Compound	System	Theory	Remark	Result
pristine ruthenium (0001) substrate	S atom (in F3S; bonded to 3 F, and to Ru of the surface) of reacted SF6 (split into F3S (on Ru) and 3 × F (on Ru)), surface coverage 0.99 nm⁻²	r2SCAN+rVV10	other products may be lower	shortest S–F bond 1.58 Å; max. S-F bond distance 1.59 Å; adsorbate–substrate bond distance d(S–Ru) 2.01 Å; height along the surface normal, measured from the adsorbate-free slab's topmost heavy atom 2.2 Å
pristine rhodium (111) substrate	S atom (bonded to 4 F, and to 2 Rh of the surface) of intact adsorbed SF4, surface coverage 1.01 nm⁻²	r2SCAN+rVV10	-	shortest S–F bond 1.62 Å; max. S-F bond distance 1.79 Å; adsorbate–substrate bond distance d(S–Rh) 2.32 Å; height along the surface normal, measured from the adsorbate-free slab's topmost heavy atom 2.0 Å